Calculated properties

compound  symmetry  method  result
Y2Ir  Pnma  DFT-r2SCAN  average Y Bader charge 1.46 e; average Ir Bader charge -2.93 e
SrCu₄As₃  P4/mmm, no. 123  DFT-r2SCAN  average Sr Bader charge 1.40 e; average Cu Bader charge 0.19 e; average As Bader charge -0.73 e
Rb₃YbV₂O₈  P3̄m1, no. 164  DFT-r2SCAN  average Rb Bader charge 0.87 e; average Yb Bader charge 2.22 e; average V Bader charge 2.23 e; average O Bader charge -1.16 e
Rb4HgAs2  R-3m  r2SCAN+rVV10  average Rb Bader charge 0.73 e; average Hg Bader charge -0.39 e; average As Bader charge -1.27 e